When a (110) slab of Ti3Ru (Fm-3m, #225) (film 4.4 angstroms in thickness) is calculated with GGA-PBEsol, the net spin moment is 0.3 μ_B/atom. We ran HSE06 hybrid DFT on V2SnPtS7Te (Cm, #8) and found that its net spin moment is 0.2 μ_B/atom.